Simulation summary

ScI3 adsorbed on the ScSi (010) face terminated by scandium and silicon (c axis shortest, b axis longest)
functional: detailed balance with unit sticking on r²SCAN+rVV10//rev-vdW-DF2
remark: the same calculation in rev-vdW-DF2 missed its lab check on binding energies
log10 of the desorption rate constant in s⁻¹ (200 °C): -28.5
log10 of the desorption rate constant in s⁻¹ (300 °C): -20.5
log10 of the desorption rate constant in s⁻¹ (400 °C): -14.8

Si-terminated bare CoSi2(111) surface (outermost trilayer Si-Co-Si), O atom (in C4CoO4; bonded to C, and to Si of the surface) of reacted Co2(CO)8 (split into 2 × C4CoO4 (on Co and Si)), surface coverage 0.91 nm⁻²
functional: r²SCAN ΔSCF on r²SCAN+rVV10 geometries
remark: its lab check passed, but had no case like this; other products may be lower
core-level O 1s binding energy (from the Fermi level, calibrated to one measured line): 532.21 eV

amorphous In-Ga-Zn oxide (In:Ga:Zn = 4:1:1), O atom (bonded to 4 In; 2.83 Å from the defect) at an O vacancy holding one H (charge +1; as H on metal; the missing O was bonded to 4 In; nearest metals In at 2.0 Å, In at 2.1 Å, In at 2.2 Å, In at 2.8 Å and In at 3.7 Å)
functional: DFT-r2SCAN
remark: not checked against measurements; a learned potential made the glass; without the cell's charged background, about 0.2 eV higher per unit of positive charge; with the core hole its sign may differ
initial-state O 1s binding-energy shift (relative to its element's mean in the defect-free film): 0.69 eV
initial-state O 1s binding-energy shift (relative to the same atom without the defect): -0.02 eV

reaction Sc(cyclo[CCHCHCHCH])(Me-amd)(Cp)* → Sc(Me-amd)(Cp)* + cyclo[CCHCHCHCH]* on Al/Sc-terminated Al3Sc(111), Me-amd: N,N'-dimethylacetamidinate
functional: r²SCAN+rVV10//rev-vdW-DF2
remark: this method puts whole depositions too far uphill
reaction energy (each species adsorbed separately): 0.10 eV

gas-phase dissociative ionization e⁻ + 4-FC6H4NH2 → C6H5FN⁺ (SMILES [NH]c1ccc(F)cc1) + H + 2 e⁻, parent molecule: 4-fluoroaniline
functional: CCSD(T)//ωB97X-D3(BJ)
thermochemical threshold energy at 0 K: 11.69 eV

Si(100)-(2×1) with the dangling bond of every dimer atom saturated by one Cl, surface Si atom (bonded to Cl and 2 Si, and to O of the adsorbate; 1.9 Å below the adsorbate-free surface's top heavy atom) beside reacted acetone (inserted into a surface Si-Si bond), surface coverage 0.85 nm⁻²
functional: r²SCAN ΔSCF on r²SCAN+rVV10 geometries
remark: other products may be lower
core-level Si 2p3/2 binding energy (from the vacuum level of the adsorbate-free surface, calibrated to one measured line): 106.44 eV
core-level Si 2p3/2 binding-energy shift (relative to the substrate's own line): 1.51 eV
initial-state part of the Si 2p3/2 shift (relative to the substrate's own line): 0.94 eV
final-state (screening) part of the Si 2p3/2 shift (relative to the substrate's own line): 0.57 eV

gaseous HfCp(NH2)3⁻, doublet, anion of: triamido(cyclopentadienyl)hafnium
functional: ωB97X-D3(BJ)
remark: the ion is at best metastable
smallest N-Hf-N angle: 81 degrees
largest N-Hf-N angle: 140 degrees

α-Al2O3 in R-3c, C on Al's site next to a vacancy of Al, charge +3, spin 5/2, about C1 symmetry, nucleus: O with 4 Al at 1.86 to 2.07 Å, 2.46 Å from the atom with the most spin
functional: PBEsol on HSE06 geometries
isotropic ¹⁷O hyperfine coupling a: -2.60 MHz
axial ¹⁷O hyperfine coupling b (A∥ = a + 2b): -5.92 MHz
quadrupole coupling eQVzz/h of ¹⁷O: -1.32 MHz
net spin on the atom (in its Voronoi cell): 0.204 electrons

4H-SiC in P63mc, point defect Co_Si, at the h site of Si, total magnetic moment 1 μ_B for q = 0 and 2 μ_B for q = -1, metastable configuration for q = -1
functional: HISS
remark: such barriers missed their lab check, and real ones can be far lower
Marcus capture barrier (hole capture at charge -1): 0.77 eV

gaseous [V(CF3)4]2
functional: ωB97M(2)//PBE0-D3(BJ)
remark: a ground state's spin is unsure
energy of the broken-symmetry singlet relative to the triplet: 0.1 kJ/mol

cubic SrTiO3 in Pm-3m, Ni on Sr's site
functional: DFT-r2SCAN
remark: this charge state isn't settled
Bader charge of the Ni atom (defect charge 0): 1.01 e

gas-phase reaction Sc(Me-amd)3 → Sc(CH3NC(CH3)NCH2)(Me-amd) + HMe-amd, HMe-amd: N,N'-dimethylacetamidine, Me-amd: N,N'-dimethylacetamidinate
functional: RPBE//PBE0-D3(BJ)
remark: not checked against measurements
reaction enthalpy at 298 K: 223.8 kJ/mol

Na–Si pair (neutral atoms, isolated), CM-frame energies, classical scattering off the repulsive wall of the lowest electronic state found
functional: scalar-relativistic MP2
remark: not checked against measurements
momentum-transfer cross section (at 100 eV): 2.35 Å²
momentum-transfer cross section (at 300 eV): 1.33 Å²
momentum-transfer cross section (at 1000 eV): 0.560 Å²
momentum-transfer cross section (at 3000 eV): 0.222 Å²

BHF2* on Ir(211)
functional: rev-vdW-DF2
remark: this method missed its lab check on binding energies; some starts fell apart, so it may be short-lived
harmonic free energy of adsorption at 10 Pa (200 °C): 0.82 eV
harmonic free energy of adsorption at 10 Pa (300 °C): 1.02 eV
harmonic free energy of adsorption at 10 Pa (400 °C): 1.22 eV

cleavage of hydrogen from surface-bound COOH, with CO2 and H both staying adsorbed, on tetragonal MoSi2(112) terminated by silicon
functional: harmonic transition-state theory on rev-vdW-DF2
remark: this method missed its lab check on barriers
log10 of the forward rate constant in s⁻¹ (200 °C): 12.5
log10 of the forward rate constant in s⁻¹ (300 °C): 12.6
log10 of the forward rate constant in s⁻¹ (400 °C): 12.7
log10 of the backward rate constant in s⁻¹ (300 °C, per site at unit coverages): 4.6

Cl on O's site in amorphous In-Ga-Zn oxide (In:Ga:Zn = 10:1:1), mean over sites, Fermi level at the conduction band minimum, against ½Cl2 and ½O2
functional: DFT-r2SCAN
remark: a learned potential made the glass; not checked against measurements; some sites trap no further electrons
formation energy (charge +1): 1.18 eV